{"formula": "C2H5 on Rh(111) with 6.0 preadsorbed Cl atoms per nm²", "case": "lateral cell area: 1.01 nm²", "xc": "r2SCAN+rVV10//rev-vdW-DF2", "remark": "the same calculation in rev-vdW-DF2 missed its lab check on clean surfaces; the slab's lower magnetic state isn't used", "formation energy with CH4(g) and H2(g) as reference states [eV]": 1.16, "adsorption energy penalty vs. the clean surface (positive = weaker binding) [eV]": 0.21}
{"formula": "Ru(0001) + 1/4 ML O (hcp hollows, 2×2)", "case": "band of the antisymmetric deformation of CH3 bonded to Al and Ru (the lower in wavenumber of 2 such; one mode per cell) at the reacting site after the step AlMe3 → AlMe2* + Me*, A_cell = 1.0 nm²", "xc": "PBEsol", "remark": "not checked against measurements; the product may have lower forms", "infrared intensity I⊥ (per cell, field perpendicular to the surface plane) [km/mol]": 0.1}
{"formula": "O vacancy near the interface of the (001) face of monoclinic HfO2 on amorphous SiO2", "case": "0.8 Å into the monoclinic HfO2 from interface 2, total charge +2, reaction: H in the O vacancy + H on a nearby anion → the vacancy + H2", "xc": "r²SCAN", "remark": "one path at one site in one model; not checked against measurements", "forward energy barrier [eV]": 1.13, "activation energy for the reverse reaction, Ea,r [eV]": 0.05, "reaction energy [eV]": 1.08}
{"formula": "diamond cubic Si", "sg": "Fd-3m", "case": "S on Si's site next to S on Si's site, charge +1, spin 1/2, about D3d symmetry, nucleus: S with 3 Si at 2.29 to 2.30 Å, part of the defect, 2.29 Å from the atom with the most spin, mean of 2 alike", "xc": "HSE06", "remark": "probably depends on the cell's size; sensitive to the k-mesh", "³³S quadrupolar coupling constant CQ [MHz]": 28.7, "electric field gradient asymmetry parameter": 0.00, "spin density integrated over the atom's Voronoi cell [electrons]": 0.021, "s contribution to the site's PAW-sphere spin magnetisation [electrons]": 0.019, "atomic p spin population ρp (PAW sphere) [electrons]": -0.006, "d-projected spin magnetization within the atom's PAW sphere [electrons]": 0.002}
{"formula": "wurtzite AlN", "sg": "P63mc", "case": "Zn on Al's site, charge +1, spin 1, about Cs symmetry, nucleus: Al with 4 N at 1.88 to 1.89 Å, 3.74 Å from the atom with the most spin, mean of 2 alike", "xc": "r2SCAN on HSE06 geometries", "²⁷Al CQ [MHz]": -1.88, "spin density integrated over the atom's Voronoi cell [electrons]": 0.004}
{"formula": "the reaction CH3* → CH2* + H* on Si-terminated C54-TiSi2(111) precovered with 10.3 CH3 per nm²", "case": "1.36 nm² cell", "xc": "rev-vdW-DF2", "remark": "the layer has a lower arrangement that the search missed; the surface itself rearranges; counts from the reactant's rearranged layer; may include a further rebuilding of the surface", "r(C···H) of the scissile bond in the transition structure [Å]": 1.73, "magnitude of the imaginary vibrational wavenumber at the saddle point, slab kept rigid [cm⁻¹]": 494, "q_Bader(ads) at the TS [e]": -1.51, "zero-point vibrational energy correction to the forward reaction barrier [eV]": -0.12}
{"formula": "single Pb atom on freestanding 1H-MoTe2 monolayer with one Te vacancy in the top Te layer", "case": "adsorbed from above, 62-atom sheet supercell", "xc": "HSE06+rVV10 on r2SCAN+rVV10 geometries", "HOMO energy relative to the vacuum level on the atom's side [eV]": -5.29, "E_LUMO − E_vac (atom side) [eV]": -4.26}
{"formula": "aqueous-phase hydrolysis of the Si-O linkage by H3O⁺ in the SiF3-OSi(OH)3 cluster representing SiO2", "case": "no additional explicit H2O molecules, 1 mol/L etchant, associative route", "xc": "LC-ωPBE-D3(BJ)/SMD//B3LYP-D4", "remark": "this method missed its lab check; with so few waters the separated reactants lie too high, so the etchant seems too reactive", "ΔG of the reactant complex vs. separated reactants (25 °C) [kJ mol⁻¹]": 3.4, "Gibbs free energy difference ΔG at 25 °C of transition state 1 (Si-O formation accompanied by H transfer) with respect to the sum of the isolated reactants [kJ mol⁻¹]": 113.1, "ΔG(separated reactants → intermediate adduct) at 25 °C [kJ mol⁻¹]": 69.9, "G(TS2) − G(separated reactants) for Si–O bond breaking with H transfer at 25 °C [kJ mol⁻¹]": 75.1, "product-complex free energy at 25 °C, referenced to the free reactants [kJ mol⁻¹]": 53.1}